{"compound": "amorphous indium gallium oxide with an atomic In:Ga ratio of 2:1", "system": "O atom (bonded to 4 In; 3.73 Å from the defect) at interstitial H (charge -1; as a hydroxyl; nearest metals In at 2.4 Å, In at 2.5 Å, In at 2.5 Å, In at 2.6 Å and Ga at 3.0 Å)", "method": "LAK on r²SCAN geometries", "remark": "such values missed their lab check; a learned potential made the glass; metals trap two of the electrons, and in HSE06 such forms are almost never as stable as charge +1; includes a lasting rearrangement of the glass; the sign means little, as η is near 1", "C_Q(¹⁷O) [MHz]": 1.25}
{"compound": "amorphous 3:2:1 indium-gallium-zinc oxide", "system": "O atom (bonded to 3 In; 3.24 Å from the defect) at interstitial H (charge +1; as a hydroxyl; nearest metals In at 2.3 Å, In at 2.5 Å, In at 2.6 Å, Zn at 2.7 Å and In at 2.8 Å)", "method": "DFT (r2SCAN)", "remark": "such values missed their lab check; a learned potential made the glass", "C_Q(¹⁷O) [MHz]": 5.17, "EFG asymmetry parameter η": 0.49}
{"compound": "amorphous 1:4:1 indium-gallium-zinc oxide", "system": "O atom (bonded to 1 In and 2 Ga; to 3 Ga without the defect; 3.27 Å from the defect) at an O vacancy holding one H (charge -1; as H on metal; the missing O was bonded to 3 Ga; nearest metals Ga at 1.5 Å, Ga at 2.1 Å, Ga at 2.4 Å, Ga at 3.7 Å and Ga at 3.8 Å)", "method": "LAK on r²SCAN geometries", "remark": "such values missed their lab check; a learned potential made the glass; metals trap two of the electrons, and in HSE06 such forms are almost never as stable as charge +1", "C_Q(¹⁷O) [MHz]": 5.18}
{"compound": "amorphous indium zinc oxide with an atomic In:Zn ratio of 2:1", "system": "O atom (bonded to 3 In and 1 Zn at 1.93 to 2.27 Å), non-defective cell, melt-quench realization 4", "method": "LAK on r²SCAN geometries", "remark": "such values missed their lab check; a learned potential made the glass", "C_Q(¹⁷O) [MHz]": -2.50}
{"compound": "amorphous In-Ga oxide (In:Ga = 1:2)", "system": "O atom (bonded to 1 In and 2 Ga; 2.97 Å from the defect) at an O vacancy (charge +2; the missing O was bonded to 2 In and 1 Ga; nearest metals Ga at 2.1 Å, In at 2.2 Å, In at 2.4 Å, Ga at 2.9 Å and Ga at 3.4 Å)", "method": "HSE06 on r²SCAN geometries", "remark": "such values missed their lab check; a learned potential made the glass", "C_Q(¹⁷O) [MHz]": 6.23}
{"compound": "amorphous In-Ga-Zn oxide (In:Ga:Zn = 2:3:1)", "system": "O atom (bonded to 1 In and 2 Ga; 3.37 Å from the defect) at an O vacancy holding one H (charge +1; as H on metal; the missing O was bonded to 1 In and 2 Ga; nearest metals Ga at 1.8 Å, In at 2.2 Å, Ga at 2.5 Å, Ga at 3.4 Å and Ga at 3.8 Å)", "method": "HSE06 on r²SCAN geometries", "remark": "such values missed their lab check; a learned potential made the glass", "C_Q(¹⁷O) [MHz]": 6.20}
{"compound": "amorphous gallium zinc oxide with an atomic Ga:Zn ratio of 1:1", "system": "O atom (bonded to 2 Ga and 1 Zn; 3.01 Å from the defect) at an O vacancy holding two H (charge +2; as one H on metal and a hydroxyl; the missing O was bonded to 2 Ga and 1 Zn; nearest metals Zn at 1.7 Å, Ga at 1.8 Å, Ga at 3.0 Å, Ga at 3.1 Å and Ga at 3.6 Å)", "method": "HSE06 on r²SCAN geometries", "remark": "such values missed their lab check; a learned potential made the glass; includes a lasting rearrangement of the glass", "C_Q(¹⁷O) [MHz]": 5.16}
{"compound": "amorphous 2:1:3 indium-gallium-zinc oxide", "system": "O atom (bonded to 2 In and 2 Zn; 2.61 Å from the defect) at an O vacancy holding one H (charge +1; as H on metal; the missing O was bonded to 4 In; nearest metals In at 2.1 Å, In at 2.2 Å, In at 2.4 Å, In at 2.7 Å and Zn at 3.0 Å)", "method": "HSE06 on r²SCAN geometries", "remark": "such values missed their lab check; a learned potential made the glass", "C_Q(¹⁷O) [MHz]": 2.69}
{"compound": "amorphous gallium zinc oxide with an atomic Ga:Zn ratio of 5:1", "system": "O atom (bonded to 3 Ga; 3.83 Å from the defect) at interstitial H (charge +1; as a hydroxyl; nearest metals Ga at 2.4 Å, Zn at 2.6 Å, Ga at 2.6 Å, Zn at 3.1 Å and Ga at 3.1 Å)", "method": "LAK on r²SCAN geometries", "remark": "such values missed their lab check; a learned potential made the glass; includes a lasting rearrangement of the glass", "C_Q(¹⁷O) [MHz]": 5.58}
{"compound": "amorphous gallium zinc oxide with an atomic Ga:Zn ratio of 2:1", "system": "O atom (bonded to 2 Ga and 1 Zn at 1.85 to 2.00 Å), non-defective cell, melt-quench realization 3", "method": "LAK on r²SCAN geometries", "remark": "such values missed their lab check; a learned potential made the glass", "C_Q(¹⁷O) [MHz]": 4.93}
{"compound": "amorphous In-Ga oxide (In:Ga = 1:5)", "system": "O atom (bonded to 3 Ga; 3.67 Å from the defect) at an O vacancy with two H 4.2 and 7.2 Å away (charge +2; as one H on metal and a hydroxyl; the missing O was bonded to 3 Ga; the metals nearest to the vacant site are Ga at 1.9 Å, Ga at 2.2 Å, Ga at 2.3 Å, Ga at 3.0 Å and Ga at 3.0 Å)", "method": "LAK on r²SCAN geometries", "remark": "such values missed their lab check; a learned potential made the glass", "C_Q(¹⁷O) [MHz]": 5.05}
{"compound": "amorphous indium zinc oxide with an atomic In:Zn ratio of 1:2", "system": "O atom (bonded to 1 In and 3 Zn; 3.29 Å from the defect) at an O vacancy (charge 0; the missing O was bonded to 1 In and 3 Zn; nearest metals Zn at 1.5 Å, Zn at 1.7 Å, Zn at 1.8 Å, In at 2.8 Å and In at 2.9 Å)", "method": "LAK on r²SCAN geometries", "remark": "such values missed their lab check; a learned potential made the glass", "C_Q(¹⁷O) [MHz]": -3.17}
{"compound": "amorphous gallium zinc oxide with an atomic Ga:Zn ratio of 1:2", "system": "O atom (bonded to 1 Ga and 3 Zn; 2.77 Å from the defect) at an O vacancy holding one H (charge -1; as H on metal; the missing O was bonded to 1 Ga and 2 Zn; nearest metals Zn at 1.5 Å, Ga at 1.6 Å, Zn at 1.9 Å, Ga at 3.2 Å and Zn at 3.2 Å)", "method": "HSE06 on r²SCAN geometries", "remark": "such values missed their lab check; a learned potential made the glass; metals trap two of the electrons, and in HSE06 such forms are almost never as stable as charge +1", "C_Q(¹⁷O) [MHz]": -3.80}